First-principles data

At the r²SCAN-D4/SMD//B3LYP-D4 level, Ti–O bond cleavage in Ti(OH)3-OTi(OH)3 (a cluster model of TiO2) by H3PO4 in aqueous solution (1 further explicit water, [etchant] = 1 M, path with the metal binding the incoming group first) (remark: this method missed its lab check; includes the metal's uptake of water; the metal may hold too few waters; forms with a further bridge, which can be much lower, were left out) shows a free energy of the pre-reaction complex with respect to the isolated reactants at 25 °C of -18.1 kJ mol⁻¹, a ΔG‡(TS1) vs. separated reactants (Ti–O formation, 25 °C) of -14.2 kJ mol⁻¹, a G_rel of the 1st intermediate (intact bond, new metal-bound group other than H2O, T = 25 °C, referenced to separated reactants) of -48.0 kJ mol⁻¹, a relative free energy of the second transition structure (H transfer) at 25 °C, with the sum of the isolated reactants set to zero of -8.0 kJ mol⁻¹, a ΔG(separated reactants → Int2) at 25 °C, with the bond still intact and a new ligand other than water on the metal of -13.6 kJ mol⁻¹ and a ΔG‡ for Ti-O bond formation via TS3 measured from the separated reactants at 25 °C of -1.9 kJ mol⁻¹.

At the harmonic transition-state theory on RPBE//rev-vdW-DF2 level, the loss of one H atom from adsorbed CH3OH to the Ir(111) surface, leaving CH3O* and H*, at a PF3 precoverage of 2.9 per nm² (surface cell area 1.03 nm²) (remark: any barrier to entering the layer is left out) shows a common logarithm of the reaction probability per surface collision from the gas phase at 300 °C, layer blocking not included of -12.5.